Crystal, Case, Method, Remark, C_Q(¹¹⁵In) [MHz]
amorphous InGaZnO4 (a-InGaZnO4), "In atom (bonded to 6 O; 2.76 Å from the defect) at interstitial H (charge -1; as a hydroxyl; nearest metals In at 2.5 Å, Ga at 2.6 Å, Ga at 2.7 Å, In at 2.8 Å and Ga at 2.9 Å)", HSE06 on r²SCAN geometries, "such values missed their lab check, which had only other elements; a learned potential made the glass; metals trap two of the electrons, and in HSE06 such forms are almost never as stable as charge +1", -84